Calculated properties

- Sr3Os2Tc2O12 (space group Pm): the learned potential PET-MAD, at its own relaxed structure and not DFT's equilibrium volume predicted by a machine-learned interatomic potential 12.41 Å^3/atom, MLFF-predicted E_form after MLFF relaxation -1.977 eV atom⁻¹, ML-potential decomposition energy (negative if stable, all structures relaxed with the same potential) 51 meV/atom
- Cs₃CuO₅Rh (space group C2/m): the learned potential PET-MAD, at its own relaxed structure and not DFT's equilibrium volume predicted by a machine-learned interatomic potential 24.07 Å^3/atom, MLFF-predicted E_form after MLFF relaxation -1.099 eV atom⁻¹, ML-potential decomposition energy (negative if stable, all structures relaxed with the same potential) 89 meV/atom